Calculations on tris(methylcyclopentadienyl)yttrium adsorbed on a full inhibitor layer of aniline (bound by aniline + OH* → C6H6N* + H2O; 4.2 per nm²), less one molecule per cell, on a-HfO2 with an OH site density of 6.7 sites/nm² (10 Pa gas pressure, 1.19 nm² cell) with transition-state theory on ωB97M-V//r²SCAN+rVV10 (remark: not checked against measurements; one patch of a glass that a learned potential made; with estimated vibrations) yield a log10 of the equilibrium fractional coverage by the intact molecule, ignoring reactions (250 °C) of -4.0. With transition-state theory on r²SCAN+rVV10, we obtain for SiH2I2 adsorbed on a full inhibitor layer of butanethiol (bound by BuSH → C4H9S* + ½ H2; 6.1 per nm²), less one molecule per cell, on bare W(110) (1.48 nm² cell, gas at 10 Pa) (remark: not checked against measurements; the reference layer relaxed to a lower form; with estimated vibrations) a log10 of the equilibrium fractional coverage by the intact molecule, ignoring reactions (400 °C) of -10.8. With transition-state theory on optB88-vdW//r²SCAN+rVV10, we obtain for tricarbonyl(trimethylenemethane)ruthenium adsorbed on a full inhibitor layer of 1,2-ethanedithiol (bound by ethanedithiol → C2H5S2* + ½ H2; 3.4 per nm²), less one molecule per cell, on clean TiN(100) (10 Pa gas pressure, 1.78 nm² cell) (remark: not checked against measurements; the reference layer relaxed to a lower form; with estimated vibrations) a log10 of the equilibrium fractional coverage by the intact molecule, ignoring reactions (250 °C) of -5.4. Calculations on triethylaluminium adsorbed on a full inhibitor layer of aniline (bound by aniline → C6H6N* + ½ H2; 5.4 per nm²), less one molecule per cell, on pristine Cu(111) (10 Pa gas pressure, 1.48 nm² cell) with transition-state theory on rev-vdW-DF2//r²SCAN+rVV10 (remark: not checked against measurements; with estimated vibrations) yield a log10 of the equilibrium fractional coverage by the intact molecule, ignoring reactions (250 °C) of -8.2.